With LDA, we obtain for the Mn-Co-Ga compound MnCo₅Ga₂ (space group I4/mmm, No. 139) (remark: doubtful: it includes the strain energy of another functional's geometry) an E_f of -0.09 eV/atom. Calculations on the barium hafnium bismuth oxide BaHfBi₂O₈ (space group C2/m, No. 12) with HSE yield an average nearest-neighbor distance at the 4-coordinate Bi site of 2.027 Å. With SCAN0, we obtain for ordered AgCNSe₀.₅S₀.₅ (space group Pm, No. 6) a calculated minimum direct band gap of 4.331 eV. Calculations on ordered Si₀.₃₇₅Ge₀.₆₂₅ (space group R3m, No. 160) (biaxially strained by +1.5% in the (0001) plane) with GGA-PBEsol yield a mean atomic volume of 22.2 Å³/atom. Calculations on Co8Ge (space group I4/mmm) with OFR2 (remark: doubtful: it includes the strain energy of another functional's geometry) yield an E_f of 0.00 eV/atom. With r²SCAN, we obtain for the lead cadmium selenide Pb₃CdSe₄ (space group P4/mmm, No. 123) (biaxially strained by -2% in the (100) plane) a unit-cell parameter c of 11.85 Å, a ρ_calc of 7.958 g cm⁻³, an average nearest-neighbor distance of 2.882 Å, a minimum first-shell distance around Cd of 2.777 Å, a first-shell Cd bond distance (max.) of 3.042 Å and a strain component in the direction normal to (100) of 1.618 %. With MACE-MPA-0 (machine-learned potential), we obtain for Pb₃SSeTe (space group P3m1, No. 156) an E_f of -0.51 eV/atom. Calculations on Pb2Ge3O8 (space group C2/m) with r²SCAN yield a mean atomic volume of 13.7 Å³/atom.